GGA-PBEsol gives Mg2Y3Sc [P4/mmm] a bulk elastic modulus of 43 GPa. PET-MAD-S 1.6 (machine-learned potential) gives HfZrAuAg [P4mm] a bulk elastic modulus of 116 GPa. GGA-PBEsol predicts that Ag4Cl3Br [I-42m] has a bulk elastic modulus of 38 GPa. EAM (force field) gives orthorhombic Ag5Cu [Pmmm, #47] a bulk elastic modulus of 112 GPa. SevenNet-0 (machine-learned potential) gives Mg3HgSe4 [Cmmm] a bulk elastic modulus of 61 GPa. GGA-PBEsol predicts that rhombohedral Ni2Ru3 [R-3m, #166] has a bulk elastic modulus of 287 GPa. PET-OMAD-S (machine-learned potential) gives Hf3SnO8 [P-43m] a bulk elastic modulus of 221 GPa. HISS predicts that tetragonal In2N4ScY [P4mm, #99] has a bulk elastic modulus of 200 GPa. PET-MAD-S 1.6 (machine-learned potential) predicts that orthorhombic GeSi3VW [Amm2, #38] has a bulk elastic modulus of 183 GPa. SevenNet-l3i5 (machine-learned potential) predicts that tetragonal FeMn3Ni2 [P4/mmm, #123] (remark: doubtful: it relaxed to a cell whose proportions differ from the given one's by over 8%) has a bulk elastic modulus of 268 GPa. GGA-PBEsol predicts that orthorhombic HLiLu2O3 [Immm, #71] has a bulk elastic modulus of 164 GPa. MACE-MPA-0 (machine-learned potential) gives Co2GaGe [Fm-3m] a bulk elastic modulus of 187 GPa. GGA-PBEsol gives Rb2CuAgZn2Se4 [C2/m] a bulk elastic modulus of 22 GPa. MACE-MPA-0 (machine-learned potential) gives tetragonal AgGaTe4Zn2 [I-42m, #121] a bulk elastic modulus of 41 GPa. HSEsol predicts that orthorhombic AlSiSrZn2 [Imm2, #44] has a bulk elastic modulus of 68 GPa. rVV10 predicts that tetragonal Se2V3 [I4/mmm, #139] has a bulk elastic modulus of 69 GPa.